Calculated properties

rev-vdW-DF2 predicts that Pt3Cu [P4/mmm, tetragonal] (with the lattice vectors of Au3Cu) has a density of states within about 0.2 eV of the Fermi energy of 1.724 states/eV per atom and an average band velocity magnitude at EF of 2.635 10⁵ m/s.
mBEEF predicts that MoW2AlN4 [P3m1] has a mean atomic volume of 11.3 Å³ per atom.
rSCAN predicts that BeO [F-43m] has a theoretical Eg of 7.80 eV. In the lab, BeO (P63mc) shows a band gap of 10.4 eV.
DFT-PBEsol predicts that Ti2TaAl3 [P2/m] has a density of states within about 0.4 eV of the Fermi energy of 0.706 states/eV per atom.
evGW0@r2SCAN gives BSe [R-3m, rhombohedral] (remark: doubtful: the cell may not be fully relaxed) a theoretical lowest direct bandgap of 4.393 eV.
rVV10 gives TbSBr [Pmmn, orthorhombic] (remark: not the ground state) a lattice parameter a of 4.129 Å, a lattice parameter b of 5.412 Å, a c of 7.918 Å, a ρ of 5.085 g/cm³ and a mean distance to the closest neighbouring atom of 2.781 Å. In experiments on TbSBr (monoclinic, P21/c), the density is 5.79 g/cm³ (X-ray density).
DFT-r2SCAN predicts that HfB [Cmcm] has a density of states within about 0.2 eV of the Fermi energy of 0.425 states/eV per atom, an average band velocity magnitude at EF of 5.141 10⁵ m/s, a Drude plasma energy ħω_p averaged over directions of 5.098 eV and a direction-averaged ρλ of 11.34 10⁻¹⁶ Ω m².
DFT-PBEsol predicts that Zn4SSe2Te [P-4m2, tetragonal] has a harmonic mean of the directional hole effective masses of 0.237 mₑ, an isotropic shear modulus μ (Hill approximation) of 28.33 GPa, a polycrystalline Young's modulus (Hill) of 73.99 GPa, an elastic stiffness coefficient c11 of 110.3 GPa and an elastic stiffness coefficient c12 of 30.65 GPa.
SevenNet-0 (machine-learned potential) predicts that Ba2TiTaO6 [Fm-3m, cubic] (remark: without LO-TO splitting) has an ω_max(Γ) of 641 1/cm.
DFT-r2SCAN gives Co2C [Pnnm, orthorhombic] (ε_[100] = -1.2%, uniaxial) a density of states within about 0.2 eV of the Fermi energy of 0.862 states/eV per atom, a strain energy per atom of 0.933 meV per atom and a tension-positive uniaxial stress of -2.801 GPa.
DFT-r2SCAN predicts that Y4SiGe3O14 [Pm, monoclinic] (remark: doubtful) has a harmonic mean of the directional hole effective masses of 4.019 mₑ.
HSE06+D3(BJ) gives Hf2ZrS2Se4 [C2/m, monoclinic] (biaxial ε∥ = -2%, (001) plane) a minimum optical phonon frequency ω_min at the Γ point (imaginary modes negative) of 60.08 1/cm.
DFT-PBEsol gives Na2CuBi [Cmcm, orthorhombic] a ΔHf of -0.16 eV/atom.
HSE06+D3(BJ) gives ZrTiSe4 [P2/m] (-1% uniaxial strain along [010]) a minimum optical phonon frequency ω_min at the Γ point (imaginary modes negative) of -47.78 1/cm.
DFT-r2SCAN gives Fe3Al [Fm-3m] (+1% biaxial strain in the (001) plane) a ρ of 6.774 g/cm³, a mean distance to the closest neighbouring atom of 2.494 Å, a shortest Fe–neighbor distance in the first coordination shell of 2.494 Å, a longest center-to-vertex distance in the Fe coordination polyhedron of 2.494 Å and an ε⊥ (normal to the (001) plane) of -3.593 %. Experiment gives unstrained Fe3Al (Fm-3m) a density of 6.72 g/cm³.
DFT-r2SCAN gives RbPbBr3 [Pnma] an average electronic part of the relative permittivity of 3.694 and an orientationally averaged refractive index in the long-wavelength limit of 1.922.
r2SCAN+D4 gives KNa2CdH5 [Immm] (on the lattice of KNa2MgH5) (remark: without LO-TO splitting) an ω_max(Γ) of 1538 1/cm.
DFT-PBEsol predicts that CsClF [I4/mmm, tetragonal] has an isotropic shear modulus μ (Hill approximation) of 8.38 GPa, a polycrystalline Young's modulus (Hill) of 22.12 GPa, an elastic stiffness coefficient c11 of 28.64 GPa, an elastic stiffness coefficient c12 of 16.37 GPa and an elastic stiffness coefficient c13 of 11.11 GPa.
DFT-PBEsol gives BaCrNiAs2 [I-4m2, tetragonal] (biaxial ε∥ = +1.2%, (100) plane) a net magnetic moment μ of 0.39 μB per atom.
DFT-r2SCAN gives Pb2CdS3 [Immm, orthorhombic] a ΔHf of -0.69 eV/atom.
DFT-HSE06 predicts that BaPbNb2N2O4 [I4mm, tetragonal] has a theoretical Eg of 2.30 eV.
r2SCAN+D3(BJ) predicts that RbNa2SbO4 [I-42m, tetragonal] (remark: without LO-TO splitting) has an ω_max(Γ) of 724 1/cm.
r2SCAN+SOC predicts that TiTa2W3 [P4/mmm, tetragonal] has a density of states within about 0.2 eV of the Fermi energy of 1.048 states/eV per atom.
DFT-PBEsol gives Lu2PtPd [Fm-3m, cubic] a ΔHf of -1.07 eV/atom.
MACE-MPA-0 (machine-learned potential) gives LaCeIr2Ga6 [Amm2, orthorhombic] (biaxial ε∥ = +1%, (001) plane) a mean atomic volume of 20.1 Å³ per atom.
PET-OMAD-S (machine-learned potential) gives IrCuZn4 [P4/mmm, tetragonal] an isotropic shear modulus μ (Hill approximation) of 22.39 GPa, a polycrystalline Young's modulus (Hill) of 62.66 GPa, an elastic stiffness coefficient c11 of 141.8 GPa, an elastic stiffness coefficient c12 of 80.25 GPa, an elastic stiffness coefficient c13 of 88.87 GPa and an elastic stiffness coefficient c33 of 134.4 GPa.
PET-OMat-S (machine-learned potential) predicts that AlB2N2P [I-4m2] has an isotropic shear modulus μ (Hill approximation) of 166.2 GPa, a polycrystalline Young's modulus (Hill) of 391.1 GPa, an elastic stiffness coefficient c11 of 444.5 GPa, an elastic stiffness coefficient c12 of 31.62 GPa, an elastic stiffness coefficient c13 of 116.0 GPa and an elastic stiffness coefficient c33 of 401.1 GPa.
SG4 predicts that Zr3Mo3N4 [R32, rhombohedral] has a density of states within about 0.2 eV of the Fermi energy of 0.511 states/eV per atom.
DFT (LDA) gives ordered In0.5Al0.5S [I212121, orthorhombic] a density of states within about 0.2 eV of the Fermi energy of 0.090 states/eV per atom.
SevenNet-l3i5+D3(BJ) (machine-learned potential) gives Al5PAsSb3 [Imm2, orthorhombic] (under an applied pressure of 1 GPa) a mean atomic volume of 25.5 Å³ per atom.
r2SCAN+D3(BJ) gives TeSe2 [C2/m] (+2% uniaxial strain along [001], other dimensions held) a minimum optical phonon frequency ω_min at the Γ point (imaginary modes negative) of -81.72 1/cm.
DFT-HSE06 gives LiCu6Ge [P-6m2, hexagonal] (with the lattice vectors of PdCu6Ge) a density of states within about 0.2 eV of the Fermi energy of 0.228 states/eV per atom.